{"compound": "CdSnCl6", "space_group": "R-3", "method": "BEEF-vdW", "CBM effective mass [m0]": 0.51}